Calculated properties

- Gd2Sb (I4/mmm, no. 139): r2SCAN+rVV10 calculated electronic band gap 0.00 eV